DFT results

r2SCAN gives the tantalum niobium germanide TaNbGe (Pnma, no. 62) an a-axis length of 6.804 Å, a b-axis length of 3.541 Å and a length of lattice vector c of 8.478 Å. r2SCAN predicts that the cesium ytterbium iodide CsYbI3 (Pnma, no. 62) has an a-axis length of 8.734 Å, a b-axis length of 12.31 Å, a length of lattice vector c of 8.527 Å, a mass density of 4.976 g/cm³, a mean nearest-neighbor separation of 3.272 Å and a shortest interatomic distance of 3.115 Å. r2SCAN predicts that the Pt_Cu defect (site 1 of 2) in enargite-type Cu3SbS4 (1-in-12 replacement) has an a-axis length of 7.607 Å, a b-axis length of 6.509 Å, a length of lattice vector c of 6.312 Å, a mean distance between the dopant and its 4 nearest neighbours of 2.328 Å and a relative change in mean atomic volume of 0.935 %. PBEsol predicts that Mg substituting for Na (site 3 of 3) in Na5NpO6 (C2/m) (1 in 15) has an a-axis length of 5.715 Å, a b-axis length of 9.844 Å, a length of lattice vector c of 5.743 Å, a mean distance between the dopant and its 6 nearest neighbours of 2.175 Å and a relative change in mean atomic volume of -2.051 %. r2SCAN gives La3Ni (Pnma) an a-axis length of 7.073 Å, a b-axis length of 10.20 Å, a length of lattice vector c of 6.712 Å, a mass density of 6.520 g/cm³, a mean nearest-neighbor separation of 2.810 Å and a shortest interatomic distance of 2.796 Å. r2SCAN gives the magnesium zirconium nitride MgZr6N (P-1, no. 2) an a-axis length of 5.280 Å, a b-axis length of 5.852 Å and a length of lattice vector c of 5.939 Å. r2SCAN gives the Cu_Ni defect (next to 6 Ni and 6 Pt) in intermetallic NiPt (Pmc2_1, no. 26) (1-in-12 replacement) an a-axis length of 3.777 Å, a b-axis length of 7.938 Å, a length of lattice vector c of 5.299 Å, a mean distance between the dopant and its 12 nearest neighbours of 2.632 Å and a relative change in mean atomic volume of 0.271 %. r2SCAN gives the Tc_Mn defect in a sheet of manganese nickel oxide Mn2NiO8 (1-in-6 replacement) an a-axis length of 4.998 Å, a thickness between the outermost atoms of 6.715 Å, a mean distance between the dopant and its 4 nearest neighbours of 1.716 Å and a per-atom area change ΔA/A0 of 2.332 %. r2SCAN predicts that intermetallic Ru6Pt (P-3m1, no. 164) has an a-axis length of 2.711 Å and a length of lattice vector c of 30.26 Å. r2SCAN predicts that the barium gold gallium antimonide Ba2Au4Ga3Sb (P-4m2, no. 115) has an a-axis length of 4.775 Å and a length of lattice vector c of 10.47 Å. r2SCAN gives intermetallic CaScGa (P4/nmm, no. 129) an a-axis length of 4.759 Å and a length of lattice vector c of 6.962 Å. r2SCAN gives Ga3BNAs3 (P1, no. 1) an a-axis length of 3.685 Å, a b-axis length of 6.298 Å and a length of lattice vector c of 6.427 Å. HSE06 gives BaLi2GeO4 (I-42m, no. 121) an a-axis length of 5.381 Å, a length of lattice vector c of 7.167 Å, a mass density of 4.607 g/cm³, a mean nearest-neighbor separation of 1.954 Å and a shortest interatomic distance of 1.766 Å. r2SCAN predicts that the rubidium magnesium hydride Rb3MgH5 (I4/mcm, no. 140) has an a-axis length of 7.886 Å and a length of lattice vector c of 12.29 Å. r2SCAN gives intermetallic CrRh3 (P-6m2, no. 187) an a-axis length of 2.671 Å and a length of lattice vector c of 8.523 Å. r2SCAN+D3(BJ) predicts that a vanadium-on-bismuth substitution (site 1 of 3) in nevskite (bismuth monoselenide) (1-in-18 replacement) has an a-axis length of 4.155 Å, a length of lattice vector c of 23.54 Å, a mean distance between the dopant and its 6 nearest neighbours of 2.699 Å and a relative change in mean atomic volume of -2.122 %. r2SCAN predicts that the Au_Cu defect in intermetallic MgCuIn4 (I4/mcm, no. 140) (1-in-4 replacement) has an a-axis length of 6.960 Å, a length of lattice vector c of 11.13 Å, a mean distance between the dopant and its 10 nearest neighbours of 2.933 Å and a relative change in mean atomic volume of 1.292 %. r2SCAN gives intermetallic Mn4RuCo3 (Pmmm, no. 47) an a-axis length of 2.872 Å, a b-axis length of 4.098 Å and a length of lattice vector c of 8.168 Å. r2SCAN predicts that intermetallic Pd4Ni (I4/mmm, no. 139) has an a-axis length of 2.752 Å, a length of lattice vector c of 18.75 Å, a mass density of 11.33 g/cm³, a mean nearest-neighbor separation of 2.644 Å and a shortest interatomic distance of 2.573 Å. r2SCAN predicts that the Li_Pd defect in intermetallic Y2Pd2In (P4/mbm, no. 127) (1-in-12 replacement) has an a-axis length of 7.750 Å, a length of lattice vector c of 3.681 Å, a mean distance between the dopant and its 9 nearest neighbours of 2.991 Å and a relative change in mean atomic volume of 0.592 %. r2SCAN gives the Zn_Al defect (site 5 of 5) in intermetallic CoNiCu3Al5 (P4mm, no. 99) (1-in-20 replacement) an a-axis length of 2.910 Å, a length of lattice vector c of 14.57 Å, a mean distance between the dopant and its 14 nearest neighbours of 2.686 Å and a relative change in mean atomic volume of -0.192 %. PBEsol gives a (001) film of YFe4Sn6 (about 9 Å thick (on the ordered crystal's own axes)) an a-axis length of 6.586 Å, a mean nearest-neighbor separation of 2.545 Å and a thickness between the outermost atoms of 9.275 Å. r2SCAN gives ScTi4Rh5 (P4/mmm) an a-axis length of 2.999 Å and a length of lattice vector c of 16.82 Å. r2SCAN gives intermetallic NiAlCu3 (Cm, no. 8) an a-axis length of 4.513 Å, a b-axis length of 2.606 Å, a length of lattice vector c of 10.19 Å, a mass density of 7.745 g/cm³, a mean nearest-neighbor separation of 2.484 Å and an average distance between Al and its 12 nearest neighbours of 2.555 Å. r2SCAN gives intermetallic Sc5Ru4Pt (P4/mmm, no. 123) an a-axis length of 3.208 Å, a length of lattice vector c of 16.05 Å, a mass density of 8.284 g/cm³, a mean nearest-neighbor separation of 2.752 Å and a shortest interatomic distance of 2.718 Å. r2SCAN predicts that the Se_Pd defect in kotulskite (palladium monotelluride) (1-in-16 replacement) has an a-axis length of 4.207 Å, a length of lattice vector c of 5.767 Å, a mean distance between the dopant and its 8 nearest neighbours of 2.945 Å and a relative change in mean atomic volume of 1.725 %. r2SCAN predicts that Al2MgGeN4 (Pm, no. 6) has an a-axis length of 5.068 Å, a b-axis length of 3.130 Å and a length of lattice vector c of 5.571 Å. r2SCAN gives the hafnium zirconium niobium nitride HfZr3NbN5 (Imm2, no. 44) an a-axis length of 3.200 Å, a b-axis length of 4.535 Å, a length of lattice vector c of 16.09 Å, a mass density of 8.746 g/cm³, a mean nearest-neighbor separation of 2.251 Å and a shortest interatomic distance of 2.207 Å. r2SCAN+D3(BJ) predicts that HfTi4Se8Te2 (P-3m1) has an a-axis length of 3.614 Å and a length of lattice vector c of 30.85 Å. r2SCAN predicts that the Ge_Sb defect in α-cesium antimony chloride (P-3m1, no. 164) (1-in-4 replacement) has an a-axis length of 7.556 Å, a length of lattice vector c of 9.218 Å, a mean distance between the dopant and its 6 nearest neighbours of 2.513 Å and a relative change in mean atomic volume of -3.094 %. r2SCAN gives intermetallic Ca2Ag7Al3 (P2/m, no. 10) an a-axis length of 5.658 Å, a b-axis length of 4.518 Å and a length of lattice vector c of 9.321 Å. r2SCAN predicts that TiAuZnGa (P-1) has an a-axis length of 3.891 Å, a b-axis length of 3.917 Å, a length of lattice vector c of 4.102 Å, a mass density of 10.09 g/cm³, a mean nearest-neighbor separation of 2.760 Å and an average distance between Ga and its 12 nearest neighbours of 2.808 Å.